{"compound": "Cr2MoF8", "space_group": "No. 12", "method": "r2SCAN+U", "volume scaling exponent of the magnetic moment": 0.07, "inverse volume compressibility [GPa]": 72.6}
{"compound": "Ta6WFe", "space_group": "No. 139", "method": "r²SCAN", "volume scaling exponent of the magnetic moment": 3.36, "inverse volume compressibility [GPa]": 210}
{"compound": "Ca7MgZn2", "space_group": "No. 139", "method": "r²SCAN", "volume scaling exponent of the magnetic moment": -0.25, "inverse volume compressibility [GPa]": 23.3}
{"compound": "Sc8Ni2Ag", "space_group": "C2/m", "method": "r²SCAN", "volume scaling exponent of the magnetic moment": 0.81, "inverse volume compressibility [GPa]": 67.8}